{"compound": "intermetallic Ir₂RhGa₄", "space_group": "I4/mmm", "system": "Ag on the Rh site, 1 of 4 replaced", "method": "BEEF-vdW", "remark": "doubtful: it includes the strain energy of another functional's geometry", "substitutional energy [eV]": 1.91}
{"compound": "delafossite YCuO2", "space_group": "R-3m", "system": "Ta substituting for Y, 1 in 7", "method": "PBEsol", "remark": "doubtful", "substitutional energy [eV]": 4.83}